SrCaNF in R3m, La on Sr's site, in the growth that favours it most
functional: r2SCAN with HSE06 band edges
remark: further charges may be stable
formation energy (EF = Eg/2): -0.33 eV